compound  space group  system  functional  remark  result
orthorhombic Fe5CoNi2  Cmm2, No. 35  (010) slab, 5.8 Å thin film  PBEsol  -  electron work function 4.95 eV
rhombohedral ordered InSe0.5S0.5  R3m, No. 160  P atom occupying a S lattice site (site 1 of 2), 1 out of 8  optB86b-vdW  doubtful: it includes the strain energy of another functional's geometry  ΔE_sub 1.86 eV
orthorhombic MnCl2  Ccce, No. 68  -  PBE+D3(BJ)  -  largest atomic spin magnetic moment 4.254 μB
orthorhombic MoGe2  -  (100) slab, 9.5 Å thin film  LDA  -  density of states N(E) averaged over approximately E_F ± 0.2 eV 0.583 states/eV per atom
tetragonal Pb2SnTiO6  P4mm, No. 99  neutral vacant Pb site, 40-atom simulation cell, with respect to the elemental phases  PBEsol  -  E_form 4.41 eV
TiTaCN  R3m  (11-20) surface, 7.7 Å film  PBEsol  -  electron work function 3.68 eV
Sn2Ge7Si  Cm  neutral Ge vacancy (site 6 of 7), 30-atom cell, from the pure elements  PBEsol  doubtful: it includes the strain energy of another functional's geometry  E_form 2.54 eV
rhombohedral Ag  R-3m, No. 166  (11-20) slab, 7.2 Å thin film  SCC-DFTB (tight binding)  -  density of states N(E) averaged over approximately E_F ± 0.2 eV 0.294 states/eV per atom